Computed values

1. bare TiN(100), bis(ethylcyclopentadienyl)ruthenium adsorbed on a full inhibitor layer of 1-octanethiol (bound by OctSH → C8H17S* + ½ H2; 5.6 per nm²), 1.78 nm² cell: optB88-vdW//r2SCAN+rVV10 (remark: not checked against measurements; its electronic state is in doubt) adsorption energy of the intact molecule, negative when bound -0.66 eV
2. amorphous Si3N4 with surface densities of 4.3 NH2 and 4.3 NH per nm², reaction N-H* + HfCl4 → N-HfCl3* + HCl at a full inhibitor layer of pinacolborane (bound by HBpin + H* → BC6H12O2* + H2; 1.7 per nm²), less one molecule per cell,, 10 Pa gas pressure, 1.16 nm² cell: transition-state theory on r2SCAN+rVV10 (remark: not checked against measurements; its edge-sharing tetrahedra may be unusually reactive; one patch of a glass that a learned potential made; the slab has a lower form; with estimated vibrations) activation energy of the reaction from the adsorbed state, from the local Arrhenius slope at 250 °C 0.82 eV, log10 A (s⁻¹), reaction from the adsorbed state, 250 °C 13.1, log10 of the rate constant from the adsorbed state in s⁻¹ at 250 °C 5.2, log10 kr (reverse reaction, kr in s⁻¹) at 250 °C 11.1, activation energy from the local Arrhenius slope for gaseous product desorption at 250 °C 0.52 eV, log₁₀ of the Arrhenius prefactor for desorption of the gaseous reaction product, in s⁻¹, at 250 °C 15.8